vapor-phase conversion of HfH₃Cl and AlH₃ into HfH₄ and AlH₂Cl by exchange of ligands by collision-limit rate theory on PW6B95-D3(BJ)//ωB97X-D3(BJ) (remark: not checked against measurements; no saddle was found, and the real rate may be far lower; the pair may be trapped as a complex) -> decadic logarithm of an upper limit on the reaction rate constant in cm³ per molecule per second at 100 °C in the high-pressure limit -18.3, decadic logarithm of an upper limit on the reaction rate constant in cm³ per molecule per second at 200 °C in the high-pressure limit -16.4, decadic logarithm of an upper limit on the reaction rate constant in cm³ per molecule per second at 300 °C in the high-pressure limit -15.2, decadic logarithm of an upper limit on the reaction rate constant in cm³ per molecule per second at 400 °C in the high-pressure limit -14.3
gas-phase ligand exchange ZnCl2 + Al(N(CH3)2)3 → Zn(N(CH3)2)Cl + Al(N(CH3)2)2Cl by collision-limit rate theory on PBE0-D3(BJ)//ωB97X-D3(BJ) (remark: not checked against measurements; no saddle was found, and the real rate may be far lower; the pair may be trapped as a complex) -> decadic logarithm of an upper limit on the reaction rate constant in cm³ per molecule per second at 100 °C in the high-pressure limit -11.9, decadic logarithm of an upper limit on the reaction rate constant in cm³ per molecule per second at 200 °C in the high-pressure limit -11.0, decadic logarithm of an upper limit on the reaction rate constant in cm³ per molecule per second at 300 °C in the high-pressure limit -10.4, decadic logarithm of an upper limit on the reaction rate constant in cm³ per molecule per second at 400 °C in the high-pressure limit -10.0